Calculated properties

r2SCAN+SOC gives PdNiO2 in R-3m a density of states within about 0.2 eV of the Fermi level of 0.586 states/eV per atom and a mean Fermi velocity of 3.070 10⁵ m/s.
HSE12 predicts that MnP-type NiSi in Pnma (+2% uniaxial strain along [100], other dimensions held) has a density of states within about 0.2 eV of the Fermi level of 0.190 states/eV per atom, an energy relative to the unstrained cell of 4.612 meV/atom and a uniaxial stress, positive in tension of 5.854 GPa.
DFT (r2SCAN) gives tetragonal Zr5TiSn2 in I4/mmm (+1.5% shear, axes [001] and [110]) a density of states within about 0.2 eV of the Fermi level of 1.115 states/eV per atom, an energy relative to the unstrained cell of 1.221 meV/atom and a shear stress of 1.196 GPa.
DFT-PBEsol gives cubic TaNiSi in F-43m (at p = 5 GPa) a density of states within about 0.2 eV of the Fermi level of 0.726 states/eV per atom, a mean Fermi velocity of 3.870 10⁵ m/s, a Drude plasma energy (mean over directions) of 4.821 eV and a resistivity times mean free path, ρλ (mean over directions) of 9.024 10⁻¹⁶ Ω m².
hybrid DFT (HSE06) gives rhombohedral YNbN2 in R-3m a density of states within about 0.2 eV of the Fermi level of 0.295 states/eV per atom, a mean Fermi velocity of 6.258 10⁵ m/s, a shear modulus (Hill average) of 156.2 GPa, a Young's modulus (Hill average) of 388.1 GPa, an elastic constant C11 of 444.6 GPa and an elastic constant C12 of 137.5 GPa.
OFR2 gives Ti2C in P-3m1 a density of states within about 0.2 eV of the Fermi level of 0.755 states/eV per atom and a mean Fermi velocity of 2.521 10⁵ m/s.
r2SCAN+SOC gives tetragonal V2Sn in I4/mmm a density of states within about 0.2 eV of the Fermi level of 0.638 states/eV per atom and a mean Fermi velocity of 3.325 10⁵ m/s.
DFT (r2SCAN) predicts that tetragonal CaSc2Pd3 in P4/mmm (in the unit cell of CaSc2Ni3) has a density of states within about 0.2 eV of the Fermi level of 0.521 states/eV per atom.
DFT (r2SCAN) predicts that tetragonal AgCu2Zn4 in I4/mmm has a density of states within about 0.2 eV of the Fermi level of 0.208 states/eV per atom.
hybrid DFT (HSE06) predicts that rhombohedral Mo2Si3C5 in R3m (uniaxial ε_[0001] = -1.5%, ε⊥ = 0) has a density of states within about 0.2 eV of the Fermi level of 0.215 states/eV per atom, an energy relative to the unstrained cell of 3.856 meV/atom and a uniaxial stress, positive in tension of -7.522 GPa.
r2SCAN-L gives orthorhombic RuN2 in Pnnm (+4.5% strain applied along the [001] axis) (remark: doubtful: the average over energy may be far from the value at the Fermi level itself, and can even change the other way) a density of states within about 0.2 eV of the Fermi level of 0.465 states/eV per atom.
vdW-DF2 gives tetragonal Ba2CuO2F2 in I4/mmm a density of states within about 0.2 eV of the Fermi level of 0.116 states/eV per atom.